Computed values

With the RPA on a reaction (on r2SCAN's orbitals), we obtain for LiMn2F9 [P321] (reaction: cathode_Li) a mean voltage with Li down to 1.5 V by the RPA of 3.39 V. Calculations on calcium iron oxide (Ca$_2$FeO$_4$) [No. 64] with the RPA on a reaction (on r2SCAN's orbitals, with some energies from r2SCAN) (remark: with the correction of another form of a product) yield a mean voltage with Li down to 1.5 V by the RPA of 2.27 V.